harmonic transition-state theory on optB88-vdW//rev-vdW-DF2 predicts that the elementary step CH2CCH2* + O* → CH2CCH* + OH* on Ir(211) (remark: the same calculation in rev-vdW-DF2 missed its lab check on barriers) has a log10 of the forward reaction rate per site in s⁻¹ at unit coverages and 200 °C of -3.9, a log10 of the forward reaction rate per site in s⁻¹ at unit coverages and 300 °C of -0.8, a log10 of the forward reaction rate per site in s⁻¹ at unit coverages and 400 °C of 1.4 and a log₁₀(k_−1/s⁻¹), reverse step, per site with θ = 1 for each reacting adsorbate, T = 300 °C of -1.4.
harmonic transition-state theory on optB88-vdW//rev-vdW-DF2 gives the reaction (MeCp)* + O* → cyclo[C(CH2)CHCHCHCH]* + OH* on Rh(211) (remark: the same calculation in rev-vdW-DF2 missed its lab check on barriers) a log10 of the forward reaction rate per site in s⁻¹ at unit coverages and 200 °C of 2.2, a log10 of the forward reaction rate per site in s⁻¹ at unit coverages and 300 °C of 4.0, a log10 of the forward reaction rate per site in s⁻¹ at unit coverages and 400 °C of 5.2 and a log₁₀(k_−1/s⁻¹), reverse step, per site with θ = 1 for each reacting adsorbate, T = 300 °C of 0.6.